DFT results

[revPBE+D3(BJ)] α-alane, (11-20) facet, 9.0 Å thick film (remark: doubtful: it includes the strain energy of another functional's geometry): E_surf = 0.84 J m⁻²
[SevenNet-0+D3(BJ) (machine-learned potential)] Zn6SeTe5 (C2, monoclinic), (100) facet, 12.7 Å thick film: E_surf = 0.42 J m⁻²
[MACE-MPA-0 (machine-learned potential)] InGaZnO4 (R3m), (11-20) surface, 6.7 Å film: E_surf = 0.98 J m⁻²
[revPBE] cubic zirconium oxysulfide, (001) facet, 11.4 Å thick film (remark: doubtful: it includes the strain energy of another functional's geometry): E_surf = 1.30 J m⁻²
[PBEsol] FeB-type LaSi (Pnma), (010) surface, 4.0 Å film: E_surf = 1.03 J m⁻²
[MACE-MPA-0 (machine-learned potential)] HfO2 (Pca21), (010) surface, 15.1 Å film: E_surf = 1.64 J m⁻²
[PBEsol+D3] CuAl2 (C2/m, monoclinic), (100) facet, 6.7 Å thick film (remark: doubtful: it includes the strain energy of another functional's geometry): E_surf = 1.40 J m⁻²
[PW91] Cu3Au-type Ni3Pt, (111) facet, 10.6 Å thick film (remark: doubtful: it includes the strain energy of another functional's geometry): E_surf = 2.08 J m⁻²
[r2SCAN] Sn8CuAu (C222, orthorhombic), (100) facet, 13.3 Å thick film (remark: doubtful: it includes the strain energy of another functional's geometry): E_surf = 0.53 J m⁻²
[PBEsol] Ti2LaKO6 (I-42m, tetragonal), (100) facet, 8.2 Å thick film: E_surf = 1.01 J m⁻²
[PBE] NbTiB2 (Pmn21, orthorhombic), (100) facet, 6.2 Å thick film: E_surf = 3.26 J m⁻²
[PBE] Pb3C2Ge (P3m1), (11-20) surface, 6.0 Å film: E_surf = -0.24 J m⁻²